Computed values

compound, symmetry, system, method, remark, result
ZrGa2-type TiAl2, -, "neutral vacancy on the Al sublattice (VAl) (site 1 of 3), 36-atom supercell, Ti-rich conditions", DFT (LDA), doubtful: it includes the strain energy of another functional's geometry, defect formation enthalpy ΔHf 1.48 eV
Sn2GeSiO8, Cmm2, -, RPBE, -, ΔHf -1.50 eV atom⁻¹
TaSnS2Se2, Pm, "sheet, 2 layers", DFT (LDA), -, work function φ 5.71 eV
InGa2As3, "P1, #1", "neutral Ga self-interstitial (Ga_i), 24-site supercell, all Δμ = 0 relative to the elemental phases", rev-vdW-DF2, doubtful: it includes the strain energy of another functional's geometry, defect formation enthalpy ΔHf 2.38 eV
WNi, "P4/mmm, #123", "(110)-oriented surface, thickness t = 5.6 Å", DFT (PBEsol), -, electronic DOS in a window of about ±0.2 eV centered on the Fermi energy 1.064 states/eV per atom
ZrB12, Fm-3m, "(001) surface, 7.4 Å film", MACE-MPA-0 (machine-learned potential), -, surface energy 3.12 J m-2
tungsten(IV) sulfide (WS2), "P63/mmc, #194", "nanosheet, 1-layer slab", PBE+D3(BJ), -, hole effective mass (harmonic mean over directions) 0.419 m₀
WTiO4, "Cmmm, #65", "(010)-oriented surface, thickness t = 13.7 Å", DFT (PBEsol), -, average nearest-neighbor distance 1.945 angstrom; extent of the slab's atomic coordinates along the surface normal 13.19 angstrom; min. internuclear distance 1.838 angstrom
ordered Cd0.2Hg0.8Te, "R3m, #160", "(11-20)-oriented surface, thickness t = 6.9 Å", PET-MAD-S 1.6+D3(BJ) (machine-learned potential), -, surface energy 0.34 J m-2
ordered CdS0.5Se0.5, "P3m1, #156", "Ga dopant on a Cd site (GaCd) (site 3 of 6), 1 out of 18", DFT (PBEsol), doubtful, average nearest-neighbor distance at the 4-coordinate dopant site 2.403 angstrom
monoclinic KO3Cl, -, "(010)-oriented surface, thickness t = 5.6 Å", BLYP, -, E_vac − E_CBM 1.23 eV
B2 LaHg, -, -, DFT (PBE), doubtful, electronic DOS in a window of about ±0.4 eV centered on the Fermi energy 1.152 states/eV per atom